Within SCAN+rVV10, the (100) surface of Ta4Cr (space group I4/m) (3.6 Å film) is found to have a work function of 4.00 eV.
The (110) surface of VCrRuGa (space group F-43m) (8.4 Å film) was studied in WC (remark: doubtful), where its DOS near EF (about ±0.2 eV) equals 0.680 states/eV per atom, its spin polarization ratio near the Fermi energy equals -4.42 % and its largest local magnetic moment (spin contribution) equals 3.442 μB.
ZnCd3Ta2N6 (space group C2/m) was studied in DFT (r2SCAN), where its mean high-frequency relative permittivity equals 9.941 and its zero-frequency electronic refractive index (directional average) equals 3.153.
V₅MnRu₄ (space group P4/mmm, No. 123) was studied in HSE12s, where its DOS near EF (about ±0.2 eV) equals 0.992 states/eV per atom.